DFT results

When TlInCl6 (No. 5) is calculated with BEEF-vdW, the formation energy is -1.01 eV per atom.